Hg$_{x}$Zn$_{1-x}$Se (x = 0.1875)/ZnS$_{1-x}$Te$_{x}$ (x = 0.5625) heterostructure on ZnSe(001) by HSE06 + SOC → electron barrier from the first layer into the second 0.804 eV, hole barrier from the first layer into the second -0.486 eV, calculated first layer's gap 1.659 eV, calculated second layer's gap 1.977 eV
Al$_{x}$Ga$_{1-x}$Sb (x = 0.5)/In$_{x}$Ga$_{1-x}$Sb (x = 0.0625) heterostructure on InAs(001) by HSE06 + SOC → electron barrier from the first layer into the second -0.420 eV, hole barrier from the first layer into the second -0.241 eV, calculated first layer's gap 1.177 eV, calculated second layer's gap 0.516 eV
Hg$_{0.25}$Zn$_{0.6875}$Cd$_{0.0625}$S$_{0.5}$Se$_{0.5}$/Cd$_{0.8125}$Mg$_{0.1875}$S$_{0.5625}$Se$_{0.4375}$ heterostructure on InP(001) by HSE06 + SOC → electron barrier from the first layer into the second 0.097 eV, hole barrier from the first layer into the second 0.403 eV, calculated first layer's gap 1.565 eV, calculated second layer's gap 2.065 eV
InP$_{1-x}$Sb$_{x}$ (x = 0.875)/In$_{0.6875}$Al$_{0.0625}$Ga$_{0.25}$Sb heterostructure on InSb(001) by HSE06 + SOC (remark: a layer has next to no gap) → electron barrier from the first layer into the second 0.098 eV, hole barrier from the first layer into the second -0.057 eV, calculated first layer's gap -0.039 eV, calculated second layer's gap 0.001 eV
AlAs0.5625Sb0.4375/AlAs0.875Sb0.125 on InP(001) by HSE06 + SOC → electron barrier from the first layer into the second -0.191 eV, hole barrier from the first layer into the second 0.175 eV, calculated first layer's gap 1.553 eV, calculated second layer's gap 1.537 eV
Zn0.8125Mg0.1875Se/Zn0.5625Mg0.4375S0.125Se0.875 on GaAs(001) by HSE06 + SOC → electron barrier from the first layer into the second 0.107 eV, hole barrier from the first layer into the second 0.242 eV, calculated first layer's gap 2.490 eV, calculated second layer's gap 2.839 eV
ZnSe/GaAs heterostructure on ZnSe$_{0.9375}$Te$_{0.0625}$(110) by HSE06 + SOC (remark: this method failed a lab check: barrier for electrons) → electron barrier from the first layer into the second -0.087 eV [experiment: the interface of GaAs with ZnSe: conduction band offset 0.05 eV (ZnSe's edge is the higher, (100) face, crystalline ZnSe on GaAs(100), photoemission)]
In$_{x}$Al$_{1-x}$As (x = 0.5625)/In$_{0.6875}$Al$_{0.1875}$Ga$_{0.125}$As$_{0.125}$P$_{0.875}$ heterostructure on In$_{0.5625}$Al$_{0.4375}$As(001) by HSE06 + SOC → electron barrier from the first layer into the second 0.058 eV, hole barrier from the first layer into the second 0.148 eV, calculated first layer's gap 1.286 eV, calculated second layer's gap 1.493 eV